{"compound": "restructured C54 TiSi2(001) with 7.7 N nm⁻² adsorbed on the initially bare surface", "system": "A = 1.57 nm² per surface cell", "method": "rev-vdW-DF2//r²SCAN+rVV10", "remark": "a rebuilt layer, which a real surface needn't reach", "φ [eV]": 4.83, "modification-induced work function change, ΔΦ [eV]": 0.25}
{"compound": "H-covered Ru(10-10) at a coverage of 2.2 H atoms/nm², starting from the clean surface", "system": "A = 0.92 nm² per surface cell", "method": "rev-vdW-DF2//r²SCAN+rVV10", "remark": "its electronic state is in doubt; r2SCAN+rVV10 missed its lab check on level shifts; r2SCAN+rVV10's magnetism here may be an artefact", "φ [eV]": 5.21, "modification-induced work function change, ΔΦ [eV]": 0.20}